Calculated properties

Within r2SCAN, orthorhombic Sr2InAlO5 (No. 36) is found to have a distance to the next valence band of 0.00 eV.
trigonal BaCa2O3 (No. 164) was studied in r2SCAN, where its distance to the next valence band equals 0.06 eV.
rhombohedral K3LiCe3S8 (No. 166) was studied in r²SCAN+rVV10, where its distance to the next valence band equals 0.05 eV.
NaH3Se2O6 (P21/c) was studied in r2SCAN, where its distance to the next valence band equals 0.00 eV.
Within r²SCAN+rVV10, tetragonal Rb2AgBiCl6 (rubidium silver bismuth chloride) (No. 87) is found to have a distance to the next valence band of 0.63 eV.
cubic Be4B6O12Se (No. 217) was studied in r2SCAN, where its distance to the next valence band equals 0.00 eV.
Within r²SCAN+rVV10, monoclinic Na3Pb2PaSe6 (No. 12) is found to have a distance to the next valence band of 0.41 eV.
TmO(OH) (P21/m) was studied in r2SCAN, where its distance to the next valence band equals 0.40 eV.
monoclinic Cs3Ho2TmTe6 (No. 12) was studied in r²SCAN+rVV10, where its distance to the next valence band equals 0.00 eV.
Within r²SCAN+rVV10, cubic K4CaU3S12 (No. 229) is found to have a distance to the next valence band of 0.00 eV.
Ba2ZnBi2 (Ibam) was studied in r²SCAN+rVV10, where its distance to the next valence band equals 0.00 eV.
tetragonal Ba4As2O (No. 107) was studied in r²SCAN+rVV10, where its distance to the next valence band equals 0.00 eV.
trigonal Tb2O2Se (terbium oxyselenide) (No. 164) was studied in r2SCAN, where its distance to the next valence band equals 0.00 eV.
Within r²SCAN+rVV10, triclinic C20H13N3S (No. 2) is found to have a distance to the next valence band of 0.01 eV.
Within r2SCAN, Y4AlSbS9 (Aea2) is found to have a distance to the next valence band of 0.00 eV.
orthorhombic Rb2HgBr3Cl (No. 71) was studied in r²SCAN+rVV10, where its distance to the next valence band equals 0.24 eV.